When L21-TiNi₂Al (under biaxial strain of -1.6% in the (001) plane) is calculated with MEAM (force field), the strain energy Es is 2.719 meV atom⁻¹ and the mean in-plane stress (negative in compression) is -2.800 GPa.

When TaNi4 in I4/m is calculated with MACE-MPA-0 (machine-learned potential), the atomic volume is 12 Å^3/atom.

When ordered PbHgS₀.₅Se₁.₅ in R3m, #160 is calculated with HISS+SOC, the theoretical band gap is 0.9 eV.

We ran PBEsol on Mn₂IrCo₂PtAl₂ in Imma, #74 and found that its atomic volume is 13 Å^3/atom.

When C₂N₂Se in Cmce, #64 is calculated with optB86b-vdW, the theoretical lowest direct bandgap is 3.642 eV.

When PtNi7 in Cmmm is calculated with r2SCAN (remark: doubtful: it includes the strain energy of another functional's geometry), the E_f is 0.0 eV per atom.

We ran r2SCAN on BiAs₂InSe₂Te₄ in Pm, #6 and found that its theoretical band gap is 0.3 eV.

We ran HSEsol on Tl₂PdF₃I in Amm2, #38 (lattice parameters set to Cs₂PdF₃I values) and found that its theoretical lowest direct bandgap is 2.080 eV.